dissociation step *AlH(CH3) → *AlH + *CH3 on the (110) facet of IrAl terminated by both Al and Ir by harmonic transition-state theory on r2SCAN+rVV10//rev-vdW-DF2 (remark: the same calculation in rev-vdW-DF2 missed its lab check on barriers; a bond is so stretched that an adsorbate may be little more than its pieces; the barrier may be far too high, as the path may not begin at the reactant's lowest pose; an earlier saddle may be higher) → 200 °C forward rate constant, log10(k/s⁻¹) -4.1, 300 °C forward rate constant, log10(k/s⁻¹) -1.4, 400 °C forward rate constant, log10(k/s⁻¹) 0.5
first transition state in the aqueous cleavage of the Ge-Ge bond of Ge(GeH3)(SiH3)(OH)-GeH3 (a cluster model of SiGe) by OH⁻, 3 further explicit waters, etchant at 1 mol/L, associative path; at this point: Ge-O forms and H transfer by ωB97M-V/SMD//B3LYP-D4 → Wiberg bond index (WBI) for the Ge-Ge bond to the departing group 0.96, q_IAO(central Ge) 0.42 e, IAO-derived partial atomic charge on the Ge being displaced 0.26 e, Ge-O Wiberg bond order (forming bond) 0.09
2D GeS (monolayer, SnS prototype), at -4% biaxial strain, uniform polarization reversal at fixed lattice, at the transition state by r2SCAN+rVV10 (remark: not checked against measurements) → shortest Ge–S bond length for 5-coordinate Ge 2.34 angstrom, largest Ge–S interatomic distance for Ge with 5 neighbours 3.18 angstrom
amorphous InGaZnO4 of low density (4.75 g/cm³), O atom (bonded to 2 In and 1 Ga; 3.44 Å from the defect) at interstitial H (charge -1; as a hydroxyl; nearest metals Zn at 2.5 Å, In at 2.8 Å, Ga at 2.9 Å, In at 2.9 Å and Ga at 3.5 Å) by r2SCAN (remark: such values missed their lab check; a learned potential made the glass; it may ionize in a larger cell; metals trap two of the electrons, and in HSE06 such forms are almost never as stable as charge +1; includes a lasting rearrangement of the glass) → C_Q(¹⁷O) 4.32 MHz, asymmetry parameter η of the electric field gradient tensor 0.20
silicon (Si) [Fd-3m], ordered alloy with C substituting for 1 of 32 Si atoms, neutral Si31C supercell, space group I-43m by r2SCAN → average cell edge a reduced to the host unit cell 5.369 angstrom, (V_alloy − V_host) per C atom -24.8 Å3
aqueous-phase peracetic acid oxidation of the Si-Ge bond in a SiH(GeH3)(OH)-GeH3 cluster representing SiGe, 3 extra explicit H2O, [etchant] = 1 M, multistep oxidation pathway by PBE0-D3(BJ)/SMD//B3LYP-D4 (remark: this method missed its lab check) → G_rel of the reactant complex (RC) at 25 °C, with the infinitely separated reactants set to zero 11.9 kJ/mol, Gibbs free energy at 25 °C of adduct intermediate Int1 referenced to the infinitely separated reactants 70.7 kJ/mol, ΔG of the second intermediate vs. separated reactants (adduct, 25 °C) 38.8 kJ/mol, Gibbs energy of the third transition state relative to the separated reactants (Si-O forms, Ge-O forms, Si-Ge breaks and O-O breaks, 25 °C) 67.7 kJ/mol, ΔG of the product complex vs. separated reactants (25 °C) -423.0 kJ/mol
SiClF2 on the Si-terminated C49-TiSi2(021) surface (a < c < b) by rev-vdW-DF2 → nearest-neighbor distance from adsorbate Si to surface Si 2.33 angstrom, longest F–Si bond in the adsorbed species 1.61 angstrom, length of the Si–Cl bond in the adsorbed state 2.05 angstrom
V_O–2H complex near the a-SiO2/a-InGaZnO4 interface in model 2, 1.3 Å into the a-InGaZnO4 from interface 2 by HSE06 (remark: one site in one model; the passivant doesn't stay bonded at the defect; this method missed its lab check) → Fermi-contact term A_iso for In-115, atom of highest spin density, q = +1 8917.5 MHz